compound; space group; case; experiment; functional; result
Hg4ZnS3Se2; R3m; -; -; PBEsol; lowest optical phonon at the zone centre (negative if imaginary) 17.81 cm⁻¹
antiperovskite La3InO; Pm-3m; uniaxial strain ε = +1.5% along [110]; -; r2SCAN; lowest optical phonon at the zone centre (negative if imaginary) 80.84 cm⁻¹
rock-salt indium arsenide; -; uniaxial strain ε = -1.5% along [110]; -; HISS; lowest optical phonon at the zone centre (negative if imaginary) 100.9 cm⁻¹
NiAg5; Cmmm; +0.75% biaxial strain in the (001) plane; -; r2SCAN; lowest optical phonon at the zone centre (negative if imaginary) 88.17 cm⁻¹
rock-salt magnesium selenide; -; +3% equibiaxial strain in (110); "unstrained MgSe (halite type, Fm-3m): refractive index 2.48 (at 589 nm); unstrained MgSe (rock-salt, Fm-3m): electronic permittivity 5.95"; PBEsol; "lowest optical phonon at the zone centre (negative if imaginary) 132.6 cm⁻¹; mean electronic relative permittivity 6.781; long-wavelength refractive index (mean over directions) 2.604"
Br1 O6 Pd1 Rb1; P312; at the lattice parameters of CsPdO6Br; -; r2SCAN; "lowest optical phonon at the zone centre (negative if imaginary) 47.57 cm⁻¹; mean electronic relative permittivity 4.258; long-wavelength refractive index (mean over directions) 2.063"
Ni6 P4 Y1; P-6m2; -; -; SevenNet-l3i5 (machine-learned potential); lowest optical phonon at the zone centre (negative if imaginary) 58.05 cm⁻¹
Mo3 Ni1; Pm-3n; -; -; SOGGA; lowest optical phonon at the zone centre (negative if imaginary) 118.2 cm⁻¹